DFT results

mTASK run on Be₁₂Pd (I4/mmm, #139), neutral vacancy on the Be sublattice (VBe) (site 2 of 3), 52-atom supercell finished: DOS near EF (about ±0.4 eV) = 0.129 states/eV per atom
SCAN+rVV10 run on LaSiZr (P4/nmm, #129) finished: DOS near EF (about ±0.4 eV) = 1.102 states/eV per atom
HSE12s run on Al₃Co₂Si (Fd3̄m, #227) finished: DOS near EF (about ±0.4 eV) = 0.261 states/eV per atom
LDA run on HfNbTi2O8 (Pmm2), P substituting for O (site 8 of 8), 1 in 16 finished: DOS near EF (about ±0.4 eV) = 0.272 states/eV per atom
HSE06 run on normal spinel O₄V₂Zn, Pt at the vanadium position (Pt_V), site fraction 1/8 (remark: not the ground state) finished: DOS near EF (about ±0.4 eV) = 0.000 states/eV per atom, total magnetization of the cell = 13 Bohr magnetons, maximum site-projected spin moment = 1.665 Bohr magnetons
PBEsol run on CoP₂Rh₄Sr (Immm, #71) finished: DOS near EF (about ±0.4 eV) = 0.737 states/eV per atom, isotropic shear modulus μ (Hill approximation) = 74.28 GPa, polycrystalline Young's modulus (Hill) = 195.6 GPa, highest zone-center phonon frequency of the computed cell = 432.3 cm-1, formation energy referenced to the Immm phases of SrRh₅P₂ and SrCo₅P₂ = -5.102 meV per atom, Poisson's ratio νH in the Hill approximation = 0.317
HSE06+D3(BJ) run on HfZrTiTe6 (P3m1) finished: DOS near EF (about ±0.4 eV) = 0.242 states/eV per atom
PBEsol+U run on UNCl (P4/nmm), S substituting for N, 1 in 8 (remark: doubtful) finished: DOS near EF (about ±0.4 eV) = 0.116 states/eV per atom, spin polarisation near the Fermi level = 98.78 %
LDA run on ordered Hf₂Se₀.₅S₀.₅ (P6̄m2, #187) finished: DOS near EF (about ±0.4 eV) = 0.482 states/eV per atom
r2SCAN run on PtY₂(001) slab (Pnma, #62), 8.7 Å slab finished: DOS near EF (about ±0.4 eV) = 0.929 states/eV per atom
LAK run on Pt₁₃Rh₃ (Amm2, #38), neutral vacancy on the Pt sublattice (VPt) (site 2 of 7), 32-atom supercell finished: DOS near EF (about ±0.4 eV) = 1.483 states/eV per atom
HSE06+D3(BJ) run on NbWS3Te (Pm) finished: DOS near EF (about ±0.4 eV) = 0.297 states/eV per atom
r2SCAN run on MoSi (P4/nmm), neutral Si-on-Mo antisite, 32-atom cell finished: DOS near EF (about ±0.4 eV) = 0.345 states/eV per atom
HSE06 run on AgPt₉Y₂ (P4/mmm, #123), neutral Pt antisite on the Y site (PtY), 24-atom supercell finished: DOS near EF (about ±0.4 eV) = 0.713 states/eV per atom
HSE06 run on Cu₄Ga₈Y (C2/m, #12) finished: DOS near EF (about ±0.4 eV) = 0.232 states/eV per atom
optB88-vdW run on Ag₁₂Au₃Cu (P4/mmm, #123), Hg at the Au position (HgAu) (site 1 of 2), site fraction 1/6 finished: DOS near EF (about ±0.4 eV) = 0.278 states/eV per atom